| formula | space group | functional | result |
|---|---|---|---|
| CsLiCd3Te4 | Cm | hybrid DFT (HSE06) | calculated band-gap energy 1.86 eV |
| InAlTe3 | C2/m | vdW-DF3-opt2 | cell volume per atom 33.8 Å^3/atom |
| Rb2LiBiBr6 | Fm-3m | hybrid DFT (HSE06) | calculated band-gap energy 3.69 eV |
| RhGe3AsP2 | Cm | DFT (r2SCAN) | magnetic moment per atom 0.00 μ_B/atom |
| SrMnOF4 | P21/m | a learned potential, harmonic, on a structure that the potential relaxed and DFT didn't | minimum optical mode frequency at Γ from a machine-learning force field (MLFF, imaginary modes negative) -158 cm⁻¹; MLIP highest zone-center phonon frequency without the non-analytical correction 941 cm⁻¹; phonon ω_min over cell-doubling q (ML potential, < 0 if imaginary) -157 cm⁻¹; frequency of the most unstable phonon mode with a machine-learned interatomic potential (negative, or 0 if all modes are stable) -158 cm⁻¹; phonon ω_max (MLIP) 969 cm⁻¹ |
| Ca2VN3 | C2/c | evGW0 | calculated band-gap energy 3.19 eV |
| Fe3CoAl2 | P-3m1 | DFT (r2SCAN) | cell volume per atom 11.9 Å^3/atom |
| Rb4Tl3In3 | Imm2 | r2SCAN+rVV10 | density 5.77 g/cm³; E_coh 2.04 eV/atom; density of states at the Fermi energy 0.017 per eV per atom |
| Y2ThS4 | P4/mmm | DFT (r2SCAN) | density 5.21 g/cm³; E_coh 5.94 eV/atom; density of states at the Fermi energy 0.284 per eV per atom |
| RuBr2F2 | Cmmm | hybrid DFT (HSE06) | calculated band-gap energy 2.31 eV |
| KTaS2 | P6_3/mmc | DFT (r2SCAN) | cell volume per atom 19.9 Å^3/atom |
| U2SbTe | P4/mmm | DFT (PBE) | density 11.44 g/cm³; energy relative to competing phases 89 meV/atom; E_coh 4.74 eV/atom; density of states at the Fermi energy 2.28 per eV per atom |